Simulation summary

HSE06 hybrid DFT run on C (space group Fd-3m), Be on C's site next to Si on C's site, in its lowest form at each charge finished: lowest eigenvalue of the elastic dipole tensor in charge state 0 (positive for lattice expansion) = -0.1 eV, intermediate principal elastic dipole component, charge 0 (sign convention: positive = expansive) = 37.7 eV, highest principal component of the elastic dipole tensor, P_max (charge state 0, positive for expansion of the host) = 37.7 eV
HSE06+D3(BJ)//r2SCAN+rVV10 run on 6-atom Ta cluster on clean beta-phase Si3N4(0001), lowest form found, unreacted with the surface (remark: the same calculation in r2SCAN+rVV10 missed its lab check; the intact adatom is only metastable; rests on an intact structure that is metastable against reacting with the surface; the surface is metastable, as it has a lower form; the flat form isn't level) finished: per-atom dissociation energy of the supported cluster into isolated adatoms = -0.93 eV
HSE06+D3(BJ) run on O(Hf)2 dangling-bond defect near the a-HfO2/ML-WS2 interface, 1.5 Å into the amorphous HfO2 from interface 2 (remark: one site in one model; this method missed its lab check) finished: Et − EV (+1/-1, ML WS2) = 0.11 eV
RPBE//rev-vdW-DF2 run on SiH2I2* → SiH2I* + I* on Co/Si-terminated CoSi(100) with 2.6 acac per nm², 1.56 nm² cell, acac: acetylacetonate finished: transition-state energy relative to the gas-phase reactant = 0.44 eV
DFT (PBEsol) run on silver (Ag) (space group Fm-3m), substitutional V on the Ag site at the 1/2⟨110⟩ edge dislocation, Burgers vector 1/2⟨110⟩, line along ⟨112⟩, glide plane (111), one defect per 9.9 Å of line finished: dNN(V) at the dislocation core = 2.77 Å, Löwdin Q(V), core site = 0.14 e, m_Hirshfeld(V) at the dislocation core = 2.46 Bohr magnetons, separation between the most favourable binding site and the centre of the dislocation core = 6.3 Å, percentage excess in Voronoi volume at its preferred site in the pristine core = -1.3 %
r2SCAN on HSE06 geometries run on monoclinic ZrO2 (space group P21/c), Ga on Zr's site next to Ta on Zr's site, charge -1, spin 1/2, about C1 symmetry, nucleus: Zr with 7 O at 2.06 to 2.33 Å, 3.27 Å from the atom with the most spin (remark: hardly checked against measurements for such a metal; the isotropic part is numerically unsure by about 3 MHz; the isotropic part lacks core polarization; in a test radical the isotropic part was over 25% off the all-electron value) finished: ⁹¹Zr Fermi contact term A_iso = 15.1 MHz
r2SCAN meta-GGA run on zinc-blende SiGe, V_Ge–B_Ge pair, an ordered alloy, net spin 0 μB at charge -1 and 1 μB at charge -2, in a metastable form at charge -1 (remark: the same atoms are lower as another defect; the spin is unsure; the pair isn't bound at some charges; other motions may carry the capture; such barriers missed their lab check, and real ones can be far lower) finished: Marcus barrier for conduction-band electron capture by the -1 charge state = 0.09 eV, Marcus barrier height for hole trapping at the defect with charge -2 = 0.21 eV
HSE06 hybrid DFT run on 4H-SiC (space group P63mc), B on C's site next to a vacancy of C, on the quasi-cubic site of C and the quasi-cubic site of C, net spin 1 μB at charge 0 and 0 μB at charge -1 (remark: such values missed their lab check) finished: lattice relaxation energy in charge state 0, starting from the relaxed structure of charge state -1 = 0.68 eV, Huang-Rhys parameter for charge state 0, from the relaxed geometry of charge state -1 = 17, ħω_eff, charge state q = 0, along the 0/-1 configuration coordinate = 37 meV, lattice relaxation energy in charge state -1, starting from the relaxed structure of charge state 0 = 0.69 eV, Huang-Rhys parameter for charge state -1, from the relaxed geometry of charge state 0 = 15, ħω_eff, charge state q = -1, along the 0/-1 configuration coordinate = 41 meV
harmonic transition-state theory on RPBE//rev-vdW-DF2 run on reaction Ni(tmeda)Cl2* → Ni(tmeda)Cl* + Cl* on Ni/Si-terminated NiSi(111) precovered with 3.9 I per nm², 1.54 nm² cell, tmeda: tetramethylethylenediamine (remark: any barrier to entering the layer is left out; may be too fast, as any rise to the separated fragments isn't counted; may be bound too weakly, as this method favours another spin) finished: log10 γ (reaction probability per gas-phase collision with the surface, no blocking by the layer, 300 °C) = -11.5
r2SCAN meta-GGA run on tungsten (W) (space group Pm-3n), Cr_i finished: net Bader charge of chromium = -0.08 e, local magnetic moment on Cr = 0 Bohr magnetons, relaxation volume = 16.4 Å³, nearest Cr–W separation = 2.24 Å
r2SCAN meta-GGA run on potassium interstitial in amorphous Ta50N32O18, relaxed from the largest voids, mean over sites (remark: a learned potential made the glass) finished: QB(K), relaxed site = 0.79 e, Bader volume of K at its equilibrium site = 15.9 Å³, magnetic moment of K at rest = 0 Bohr magnetons, d_min(K–X) at rest, X = any neighbouring atom = 2.49 Å
HSE06 hybrid DFT run on wurtzite ZnO with Mn on 25% of the cation sites, stress-free, one quasi-random Zn36Mn12O48 cell (remark: not checked against measurements; an electronic state is unsure) finished: lattice parameter a = 3.287 Å, unit-cell edge c = 5.262 Å
LAK on r2SCAN geometries run on amorphous ternary oxide containing gallium and zinc in a mole ratio of 1 to 2, Zn atom (bonded to 5 O; to 4 O without the defect; 3.46 Å from the defect) at an O vacancy (charge +2; the missing O was bonded to 1 Ga and 3 Zn; nearest metals Ga at 1.8 Å, Zn at 2.2 Å, Zn at 2.3 Å, Zn at 2.3 Å and Zn at 3.1 Å) (remark: such values missed their lab check; a learned potential made the glass) finished: zinc-67 quadrupolar coupling C_Q = 15.5 MHz
rev-vdW-DF2 run on reaction Co(CO)3(NO)* → Co(CO)2(NO)* + CO* on Si-terminated CoSi2(111) precovered with 3.6 CO per nm², 1.12 nm² cell (remark: this method missed its lab check on clean surfaces' barriers; any barrier to entering the layer is left out) finished: transition-state energy relative to the gas-phase reactant = -0.07 eV
rev-vdW-DF2 run on Bi_3 on bare Si(100)-p(2×2) featuring buckled surface dimers, no passivation, unreacted with the surface (remark: the same calculation in r2SCAN+rVV10 missed its lab check) finished: heaped or upright form energy, taken relative to the flat-lying form = 0.97 eV
PBE0-D3(BJ) on r2SCAN+rVV10 geometries run on amorphous SiOCN with 11% H (modelled as Si40O40N18C10H14), reaction Si-C + HCl → Si-Cl + H-C of one molecule with one Si-C bond, at one 1.88 Å bond picked as typical, with the attacked Si bonded to 2 O, 1 N and 1 C, and the leaving C to 4 Si at angles of 105°, 111° and 122° to the bond (remark: the same calculation in r2SCAN+rVV10 missed its lab check on reaction energies; the glass is a bond-switching model) finished: reaction energy relative to the gas-phase molecule and the pristine glass (negative = exothermic) = 0.36 eV
r2SCAN on HSE06 geometries run on wurtzite GaN (space group P63mc), Fe on Ga's site next to Zn on Ga's site, charge 0, spin 2, about C1 symmetry, nucleus: Zn with 4 N at 1.99 to 2.13 Å, part of the defect, 3.19 Å from the atom with the most spin finished: eQV_zz/h (⁶⁷Zn) = 23.9 MHz, local spin population from Voronoi analysis = -0.007 electrons
B3LYP-D4/C-PCM run on the aqueous cleavage of the Ge-Ge bond of Ge(GeH3)3-GeH3 (a cluster model of germanium) by F⁻ with NH4⁺, 3 further explicit waters, etchant at 1 mol/L, its parts already together, direct path with no adduct (remark: this method missed its lab check; ωB97M-V's barriers for Ge and SiGe are far above those from measured etch rates) finished: G(top) − G(bottom) at 25 °C for the two points that set the ωB97M-V barrier = 176.2 kJ/mol
r2SCAN+rVV10 run on bare α-quartz SiO2(0001), closed by siloxane bridges, etch step (*O)SiF3 + H2O(g) → *OH + SiF3(OH)(g) (H2O breaking the last Si-O back bond; once the site has reacted with 3 HF), 1.44 nm² cell finished: barrier ZPE correction (referenced to the adsorbed initial state) = -0.10 eV, ΔZPE (separated reactants → TS) = -0.01 eV, ΔE_ZPE of adsorption into the pre-reaction state = 0.1 eV, zero-point energy correction to the reaction energy from separated reactants to separated products = 0.04 eV
r2SCAN+rVV10 run on tetragonal (P42/nmc) Hf0.5Zr0.5O2 with S on 1.56% of the anion sites, stress-free, one quasi-random Hf16Zr16O63S cell (remark: this method missed its lab check) finished: energy referenced to the polar Pca21 structure = 59.1 meV per formula unit
HISS run on rutile titanium dioxide, Rh_Ti, net spin 2 μB at charge +1 and 1 μB at charge 0, in a metastable form at charge +1 and 0 (remark: depends on the cell's size; such values missed their lab check) finished: lattice relaxation energy in charge state +1, starting from the relaxed structure of charge state 0 = 0.78 eV, Huang-Rhys parameter for charge state +1, from the relaxed geometry of charge state 0 = 17, ħω_eff, charge state q = +1, along the +1/0 configuration coordinate = 36 meV, lattice relaxation energy in charge state 0, starting from the relaxed structure of charge state +1 = 0.87 eV, Huang-Rhys parameter for charge state 0, from the relaxed geometry of charge state +1 = 20, ħω_eff, charge state q = 0, along the +1/0 configuration coordinate = 35 meV
RPBE + harmonic transition-state theory on rescaled r2SCAN geometries and vibrations run on TaB2 (space group P6/mmm), Cl migration by the interstitial mechanism, in the fastest direction, nearly isotropic (remark: not checked against measurements; the real crystal is probably full of vacancies, unlike this ideal one; the small cell strains the interstitial, raising its energy; the small cell strains the saddle, raising its energy; most of the impurity would be trapped at vacancies, so a measured diffusivity would be lower) finished: base-10 logarithm of the diffusivity D (m²/s) at 100 °C = -18.2, base-10 logarithm of the diffusivity D (m²/s) at 400 °C = -13.2, base-10 logarithm of the diffusivity D (m²/s) at 800 °C = -10.8, Arrhenius activation energy Ea of diffusion at 400 °C = 0.84 eV, log₁₀ of the diffusivity prefactor in m²/s at 400 °C = -6.9
TASK on r2SCAN geometries run on heavily doped InSb (F-43m) with 3.12% substitution of In by Mg ([Mg] = 4.5×10²⁰ cm⁻³), periodic array of neutral dopants, at the undoped r2SCAN+rVV10 lattice, no spin-orbit coupling (remark: not checked against measurements) finished: penetration of the Fermi level into the valence band = 0.203 eV, E_CBM − EF = 0.688 eV
r2SCAN with semicore states run on non-crystalline In2O3, O atom (bonded to 4 In at 2.08 to 2.58 Å), defect-free, quenched sample 5 (remark: such values missed their lab check; a learned potential made the glass) finished: ¹⁷O quadrupole coupling constant (C_Q) = 4.54 MHz
RPBE at r2SCAN's lattice run on aluminum nitride (AlN), Zr_Al–Be_Al pair, charge +1, C1 symmetry, atom: the defect's Be, with 3 N as neighbours finished: highest single-atom vibrational wavenumber with all other atoms frozen = 689 cm^-1
r2SCAN+rVV10 run on H-covered AlN(000-1), neutral As atom on N's site, H on three top atoms in four, 1.00 nm² cell (remark: includes a rearrangement of the surface) finished: mean length of the As atom's bonds to the host (in the top atomic layer (a covered site)) = 2.49 Å, mean length of the As atom's bonds to the host (in the top atomic layer (a threefold site)) = 2.38 Å, mean length of the As atom's bonds to the host (in the third atomic layer) = 2.27 Å, mean length of the As atom's bonds to the host (in the fifth atomic layer) = 2.27 Å
PBEsol on r2SCAN geometries run on thallium interstitial in amorphous Al2O3, charge +3, Fermi level at mid-gap, mean over cells' lowest sites (remark: not checked against measurements; a learned potential made the glass) finished: solution energy referenced to bulk Tl = 4.42 eV, solution energy referenced to the isolated Tl atom = 2.04 eV
r2SCAN meta-GGA run on amorphous ternary oxide containing indium and zinc in a mole ratio of 1 to 5, Zn atom (bonded to 4 O; 2.64 Å from the defect) at interstitial H (charge +1; as a hydroxyl; nearest metals In at 2.5 Å, Zn at 2.5 Å, Zn at 2.6 Å, Zn at 2.8 Å and Zn at 2.8 Å) (remark: such values missed their lab check; a learned potential made the glass; includes a lasting rearrangement of the glass) finished: zinc-67 quadrupolar coupling C_Q = 23.0 MHz, asymmetry ηQ of the quadrupole coupling tensor = 0.73
RPBE//r2SCAN+rVV10 run on InN(000-1) with adsorbed H, reaction AlCH3(g) + H* → AlH(CH3)* (insertion in a surface bond) at a surface N atom, H on three top atoms in four, 1.30 nm² cell (remark: not checked against measurements) finished: forward reaction barrier from the adsorbed state = 1.91 eV, ETS − E(separated reactants) = -0.28 eV, reverse activation barrier Ea(rev) = 1.71 eV
DD-PBE0 on HSE06 geometries run on zinc oxide (ZnO), Mg_Zn–Cu_Zn pair, charge 0, spin 1/2, about C1 symmetry, nucleus: O with 3 Zn at 1.96 Å and 1 Cu at 2.04 Å, 2.04 Å from the atom with the most spin finished: isotropic ¹⁷O HFCC = -1.15 MHz, ¹⁷O anisotropic hfi parameter (A∥ − a)/2 = -2.91 MHz, e²qQ/h for ¹⁷O = 0.83 MHz, local spin population from Voronoi analysis = 0.013 electrons
HSE06 hybrid DFT run on oxygen interstitial (O_i) in a-In-Ga-Zn-O with In:Ga:Zn = 1:2:1, at a site where it rests at charge 0 as a peroxide ion, with O bonded to Ga at 1.93 Å, Zn at 1.99 Å, and O bonded to Ga at 1.84 Å, Fermi level at the conduction band minimum, against ½O2 (remark: a learned potential made the glass; not checked against measurements, and a related check on crystals missed; one site in one model) finished: formation energy in charge state 0 = 0.83 eV, formation energy in charge state -2 = -1.51 eV
DFT (PBEsol) run on cobalt (Co) (space group Fm-3m), freestanding nanowire (growth direction [110], diameter 0.99 nm), 18 atoms per repeat finished: bond deficit of the ideal cut normalised to the bulk bond count (r_cut = 2.94 Å) = 22 %, fraction of undercoordinated atoms in the ideal bulk-cut structure = 67 %